Computed values

Q: What does GLLB-SC give for WMoSe4 (P-6m2)?
A: The hole mass (harmonic mean over directions) is 0.925 m_e.

Q: What does PBE give for TlAsF6 (R-3)?
A: The hole mass (harmonic mean over directions) is 3.035 m_e.